Calculated properties

gas-phase reaction W(C6H6)2 → W(cyclo[CCHCHCHCHCH])(C6H6) + H
functional: a collision-limit estimate on ωB97M(2)//PBE0-D3(BJ) with Lindemann falloff
remark: not checked against measurements
log10 of the upper-bound first-order rate constant (s⁻¹) at 300 °C under 100 Pa of N$_2$: -19.6

the gas-phase reaction POF3 → PF3 + O
functional: a collision-limit estimate on r2SCAN-D4//PBE0-D3(BJ) with Lindemann falloff
remark: not checked against measurements; the products need a change of spin
log10 of the upper-bound first-order rate constant (s⁻¹) at 300 °C under 100 Pa of N$_2$: -33.9

the gas-phase reaction IrI3 → IrI2 + I
functional: a collision-limit estimate on ωB97M-V//PBE0-D3(BJ) with Lindemann falloff
remark: not checked against measurements; a ground state's spin is unsure; spin-orbit coupling is treated only roughly
log10 of the upper-bound first-order rate constant (s⁻¹) at 300 °C under 100 Pa of N$_2$: -0.3

gas-phase reaction Ir(hfac)(CO)2 → Ir(CO)2 + hfac, hfac: hexafluoroacetylacetonate
functional: a collision-limit estimate on r2SCAN-D4//PBE0-D3(BJ) with Lindemann falloff
remark: not checked against measurements; spin-orbit coupling is treated only roughly
log10 of the upper-bound first-order rate constant (s⁻¹) at 300 °C under 100 Pa of N$_2$: -21.4

gas-phase reaction Al(N(CH3)2)2(EtCp) → Al(cyclo[C(CH2CH2)CHCHCHCH])(N(CH3)2) + HN(CH3)2
functional: transition-state theory on ωB97M-V//PBE0-D3(BJ) with Lindemann falloff
remark: this method missed its lab check on main-group rates; a bond opens before this saddle, over an unknown barrier
log10 of the upper-bound first-order rate constant (s⁻¹) at 300 °C under 100 Pa of N$_2$: -2.2

gas-phase reaction Al(C2H5)2(hfac) → Al(C2H5)(hfac) + C2H5, hfac: hexafluoroacetylacetonate
functional: a collision-limit estimate on PBE0-D3(BJ) with Lindemann falloff
remark: not checked against measurements
log10 of the upper-bound first-order rate constant (s⁻¹) at 300 °C under 100 Pa of N$_2$: -0.2

the gas-phase reaction Al(CH2CHCH2)(CH3)2 → AlH(CH3)2 + CH2CCH2
functional: transition-state theory on ωB97M-V//PBE0-D3(BJ) with Lindemann falloff
remark: this method missed its lab check on main-group rates; a bond opens before this saddle, over an unknown barrier
log10 of the upper-bound first-order rate constant (s⁻¹) at 300 °C under 100 Pa of N$_2$: -4.0

gas-phase reaction WO2F2 → WOF2 + O
functional: a collision-limit estimate on PBE0-D3(BJ) with Lindemann falloff
remark: not checked against measurements; the products need a change of spin
log10 of the upper-bound first-order rate constant (s⁻¹) at 300 °C under 100 Pa of N$_2$: -44.3